DFT results

harmonic transition-state theory on rev-vdW-DF2 predicts that dissociation of adsorbed Rh(hfac)(CO)2 into adsorbed Rh(hfac)(CO) and adsorbed CO on Rh(211) carrying 4.5 preadsorbed Si atoms per nm² (1.78 nm² cell, hfac: hexafluoroacetylacetonate) (remark: this method missed its lab check on clean surfaces' barriers; DFT didn't follow the whole path; may be too fast, as any rise to the separated fragments isn't counted) has a log10 of the forward rate constant in s⁻¹ (200 °C) of 11.2, a log10 of the forward rate constant in s⁻¹ (300 °C) of 11.6, a log10 of the forward rate constant in s⁻¹ (400 °C) of 11.9 and a log10 of the reaction probability per collision from the gas (300 °C) of 0.0.
harmonic transition-state theory on optB88-vdW//rev-vdW-DF2 predicts that the reaction CH3CCH2* → CH3C* + CH2* on Al/Cu-terminated θ-CuAl2(101) (remark: the same calculation in rev-vdW-DF2 missed its lab check on barriers) has a log10 of the forward rate constant in s⁻¹ (200 °C) of -3.0, a log10 of the forward rate constant in s⁻¹ (300 °C) of -0.3, a log10 of the forward rate constant in s⁻¹ (400 °C) of 1.6 and a log10 of the backward rate constant in s⁻¹ (300 °C, per site at unit coverages) of 7.4.
harmonic transition-state theory on RPBE//rev-vdW-DF2 predicts that Mo((CH3)3CN)2(N(CH3)2)2* → Mo((CH3)3CN)(N(CH3)2)2* + (CH3)3CN* on Mo(321) with 5.4 CH3/nm² preadsorbed (periodic surface cell of 1.67 square nanometres) (remark: the layer rearranges into a higher form than its reference, and a lower one may exist; an adsorbed state may be short-lived; the barrier may be far too high, as the path may not begin at the reactant's lowest pose; the search may have missed a lower arrangement of the layer; no saddle was found on the path; may be too fast, as any rise to the separated fragments isn't counted; the reactant is unbound in this method, so this means little) has a log10 of the forward rate constant in s⁻¹ (200 °C) of 0.0, a log10 of the forward rate constant in s⁻¹ (300 °C) of 2.1 and a log10 of the forward rate constant in s⁻¹ (400 °C) of 3.6.
harmonic transition-state theory on RPBE//rev-vdW-DF2 predicts that the reaction Ru(C6H6)(chd)* → Ru(cyclo[CCHCHCHCHCH])(chd)* + H* on Al-terminated RuAl(100) precovered with 6.2 CH3 per nm² (1.61 nm² cell, chd: 1,3-cyclohexadiene) (remark: the barrier may be too high, as the path starts above the reactants' lowest state; may be too fast, as any rise to the separated fragments isn't counted; the reactant is unbound in this method, so this means little) has a log10 of the forward rate constant in s⁻¹ (200 °C) of -23.3, a log10 of the forward rate constant in s⁻¹ (300 °C) of -17.1 and a log10 of the forward rate constant in s⁻¹ (400 °C) of -12.7.
harmonic transition-state theory on RPBE//rev-vdW-DF2 predicts that the reaction Ru(CH2CHCHCH2)(PhEt)* → Ru(cyclo[C(CHCH3)CHCHCHCHCH])(CH2CHCHCH2)* + H* on Ru(0001) (PhEt: ethylbenzene) (remark: a bond is so stretched that an adsorbate may be little more than its pieces; the barrier may be far too high, as the path may not begin at the reactant's lowest pose) has a log10 of the forward rate constant in s⁻¹ (200 °C) of 3.9, a log10 of the forward rate constant in s⁻¹ (300 °C) of 5.4 and a log10 of the forward rate constant in s⁻¹ (400 °C) of 6.5.
harmonic transition-state theory on rev-vdW-DF2 predicts that the reaction Co(tmeda)Cl2* → Co(CH3N(CH3)CH2CHN(CH3)CH3)Cl2* + H* on Si-terminated CoSi2(111) (tmeda: tetramethylethylenediamine) (remark: this method missed its lab check on barriers; the barrier may be far too high, as the path may not begin at the reactant's lowest pose; only an estimate, as no saddle converged) has a log10 of the forward rate constant in s⁻¹ (200 °C) of 5.8, a log10 of the forward rate constant in s⁻¹ (300 °C) of 7.0, a log10 of the forward rate constant in s⁻¹ (400 °C) of 7.9 and a log10 of the reaction probability per collision from the gas (300 °C) of 0.0.
harmonic transition-state theory on optB88-vdW//rev-vdW-DF2 gives formation of cyclo[CCHCHCHCH]* and H* from cyclo[CCH2CHCHCH]* on the HfN(100) facet with Hf/N termination (remark: the same calculation in rev-vdW-DF2 missed its lab check on barriers) a log10 of the forward rate constant in s⁻¹ (200 °C) of 6.1, a log10 of the forward rate constant in s⁻¹ (300 °C) of 7.4, a log10 of the forward rate constant in s⁻¹ (400 °C) of 8.3 and a log10 of the backward rate constant in s⁻¹ (300 °C, per site at unit coverages) of -3.5.
harmonic transition-state theory on optB88-vdW//rev-vdW-DF2 gives breakdown of CH3C(O)2CHC(C)O already adsorbed on iridium (100) into CH3C(O)O* and CHC(C)O* (remark: the same calculation in rev-vdW-DF2 missed its lab check on barriers) a log10 of the forward rate constant in s⁻¹ (200 °C) of 5.5, a log10 of the forward rate constant in s⁻¹ (300 °C) of 7.0, a log10 of the forward rate constant in s⁻¹ (400 °C) of 8.0 and a log10 of the backward rate constant in s⁻¹ (300 °C, per site at unit coverages) of -1.8.
harmonic transition-state theory on optB88-vdW//rev-vdW-DF2 gives the reaction SiH3Br* → SiH2Br* + H* on Si/Ti-terminated C54-TiSi2(131) (axes a < b < c) (remark: the same calculation in rev-vdW-DF2 missed its lab check on barriers; it probably has a faster way to split) a log10 of the forward rate constant in s⁻¹ (200 °C) of 12.9, a log10 of the forward rate constant in s⁻¹ (300 °C) of 12.9, a log10 of the forward rate constant in s⁻¹ (400 °C) of 12.9, a log10 of the backward rate constant in s⁻¹ (300 °C, per site at unit coverages) of 10.0 and a log10 of the reaction probability per collision from the gas (300 °C) of 0.0.
harmonic transition-state theory on r2SCAN+rVV10//rev-vdW-DF2 gives the reaction Al(N(CH3)2)(Me-amd)* → Al(Me-amd)* + N(CH3)2* on Al-terminated Ni2Al3(10-11) (Me-amd: N,N'-dimethylacetamidinate) (remark: the same calculation in rev-vdW-DF2 missed its lab check on barriers) a log10 of the forward rate constant in s⁻¹ (200 °C) of 3.6, a log10 of the forward rate constant in s⁻¹ (300 °C) of 5.1, a log10 of the forward rate constant in s⁻¹ (400 °C) of 6.1 and a log10 of the backward rate constant in s⁻¹ (300 °C, per site at unit coverages) of 4.2.
harmonic transition-state theory on RPBE//rev-vdW-DF2 predicts that the reaction Cu(dmap)* → Cu(CH3N(CH3)CH2C(CH3)O)* + H* on Al/Cu-terminated η2-CuAl(001) (axes b < c < a) (dmap: 1-dimethylamino-2-propoxide) (remark: the barrier may be too low, as DFT didn't follow the whole path) has a log10 of the forward rate constant in s⁻¹ (200 °C) of -1.4, a log10 of the forward rate constant in s⁻¹ (300 °C) of 1.2, a log10 of the forward rate constant in s⁻¹ (400 °C) of 3.0 and a log10 of the backward rate constant in s⁻¹ (300 °C, per site at unit coverages) of 5.8.
harmonic transition-state theory on optB88-vdW//rev-vdW-DF2 predicts that hydrogen loss from adsorbed CH3N(CH3)CHC(CH2)O (CH3N(CH3)CHC(CH2)O* → CH3N(CH2)CHC(CH2)O* + H*) on the Ni/Si-terminated NiSi(010) slab with bulk axes b < a < c (remark: the same calculation in rev-vdW-DF2 missed its lab check on barriers) has a log10 of the forward rate constant in s⁻¹ (200 °C) of 2.0, a log10 of the forward rate constant in s⁻¹ (300 °C) of 4.0, a log10 of the forward rate constant in s⁻¹ (400 °C) of 5.5 and a log10 of the backward rate constant in s⁻¹ (300 °C, per site at unit coverages) of -0.2.